DFT results

Within PBEsol ΔSCF on HSE06+D3(BJ) geometries, an O atom (bonded to 2 Hf at 1.93 to 1.98 Å with an angle of 109°; 3.0 Å from the defect's centre; 1.2 Å into the amorphous HfO2 from the interface) at an O dangling bond (backed by one Hf) with Cl in place of the O (charge 0; 1.2 Å into the amorphous HfO2 from the interface) in a stack of amorphous HfO2 on monolayer WSe2 (remark: atoms' shifts narrowly missed their lab check; one small model of the interface) is found to have a ΔEB(O 1s) referenced to the average line position inside the a-HfO2 layer without the defect of -0.87 eV, a ΔE_init(O 1s) relative to the mean binding energy inside defect-free a-HfO2 of -0.76 eV and an O 1s CLS, screening part (ref. mean line inside defect-free a-HfO2) of -0.11 eV.
The O atom (of those within 4 Å) whose 1s level changes most at an O vacancy holding two H (charge 0) in amorphous Ga-Zn oxide (Ga:Zn = 1:5) was studied in LAK ΔSCF on r2SCAN geometries (remark: not checked against measurements; a learned potential made the glass; most sites include a lasting rearrangement of the glass), where its average O 1s chemical shift from the mean oxygen binding energy in the defect-free film (8 sites) equals -0.34 eV, its O 1s core-level shift (CLS) from the mean O 1s BE of the defect-free film, minimum across 8 sites equals -0.95 eV, its O 1s BE shift vs. the defect-free film's O mean (highest of 8 sites) equals 0.61 eV, its 1σ spread of the O 1s core-level binding-energy shift over 8 sites equals 0.55 eV, its site-averaged oxygen 1s core-electron binding energy shift (ΔCEBE) for the 3 sites bonded to 1 gallium and 2 zinc atoms, relative to the oxygen mean in the defect-free film equals -0.36 eV and its mean O 1s core-level binding-energy shift over the 3 sites bonded to 3 Zn (relative to the O mean in the defect-free film) equals -0.75 eV.
Within PBEsol ΔSCF on HSE06 geometries, an O atom (bonded to 1 P at 1.65 Å and 1 Si at 1.66 Å with an angle of 147°; bonded to the added P; at the Si/SiO2 interface at the channel's lower face) at a Si dangling bond (backed by two Si and one O) with P in place of the Si (charge 0; 0.3 Å into the Si from the Si/SiO2 interface at the channel's lower face) in a stack of HfO2/SiO2 doped with La on (001)-oriented Si (remark: atoms' shifts narrowly missed their lab check; one small model of the interface) is found to have a ΔEB(O 1s) relative to the same atom in the defect-free system of 0.14 eV, an O 1s core-level shift in the initial-state approximation, with respect to the same atom in the absence of the defect of 0.38 eV and an O 1s ΔBE, final-state part (with defect minus without, same atom) of -0.24 eV.
Within r2SCAN ΔSCF, an O atom (neighbours Zn at 1.91 Å (which has 4 O), Zn at 2.02 Å (4 O), Zn at 2.03 Å (4 O), In at 2.19 Å (5 O)) in amorphous phase of In-Ga-Zn-O with 1:1:2 cation stoichiometry (undefected host, quenched structure no. 8) (remark: not checked against measurements; a learned potential made the glass) is found to have an O 1s core-level binding energy shift relative to the O average in the defect-free film of 0.49 eV.
An O atom (bonded to 2 Si at 1.60 to 1.72 Å with an angle of 138°; 3.4 Å from the defect's centre; 0.1 Å into the amorphous SiO2 from the interface) at interstitial H (charge -1; 2.6 Å into the Si from the interface) in a stack of SiO2-on-silicon system with (110) substrate orientation was studied in PBEsol ΔSCF on HSE06 geometries (remark: atoms' shifts narrowly missed their lab check; one small model of the interface), where its ΔEB(O 1s) relative to the same atom in the defect-free system equals -1.05 eV, its O 1s core-level shift in the initial-state approximation, with respect to the same atom in the absence of the defect equals -0.90 eV and its O 1s ΔBE, final-state part (with defect minus without, same atom) equals -0.15 eV.
Within PBEsol ΔSCF on HSE06 geometries, an O atom (bonded to 1 H at 0.97 Å and 3 Al at 1.91 to 1.99 Å; bonded to the added H; 4.6 Å into the amorphous Al2O3 from the interface) at an O vacancy with added H and F (charge +2; 1.5 Å into the amorphous Al2O3 from the interface) in a stack of a-Al2O3 on a-In3GaZn2O8 (remark: atoms' shifts narrowly missed their lab check; one small model of the interface; includes a wider rearrangement of the stack) is found to have a ΔEB(O 1s) relative to the same atom in the defect-free system of 3.23 eV, an O 1s core-level shift in the initial-state approximation, with respect to the same atom in the absence of the defect of 2.89 eV and an O 1s ΔBE, final-state part (with defect minus without, same atom) of 0.34 eV.
Within HSE06 ΔSCF on r2SCAN geometries, an O atom (of a hydroxyl; neighbours Ga at 1.94 Å (which has 5 O), In at 2.32 Å (6 O), In at 2.59 Å (5 O); H at 0.970 Å; 0.97 Å from the defect) at interstitial H (charge -1; as a hydroxyl; nearest metals Ga at 2.3 Å, Ga at 2.6 Å, In at 2.6 Å, In at 2.9 Å and Ga at 3.1 Å) in amorphous ternary oxide containing indium and gallium in a mole ratio of 1 to 1 (remark: a learned potential made the glass; metals trap two of the electrons, and in HSE06 such forms are almost never as stable as charge +1; includes a lasting rearrangement of the glass; without the cell's charged background, about 0.2 eV higher per unit of positive charge) is found to have an O 1s core-level binding energy shift relative to the O average in the defect-free film of 1.80 eV.
Within PBEsol ΔSCF on r2SCAN+rVV10 geometries, an O atom (bonded to Mo; accepting 2 H bonds from O; one of 2 alike) of intact adsorbed MoO2Cl2 on AlN(0001), with OH on three in four of the top Al atoms and H2O on the rest (coverage 1.00 per nm²) (remark: not checked against measurements; the slab has an unscreened polarization field; the surface is metastable, as it has a lower form; less sure, as electrons probably drifted into a level that the hole pulls down) is found to have an EB(O 1s) − EB(O 1s, O bonded to Mo in MoO2Cl2 gas) of -2.10 eV.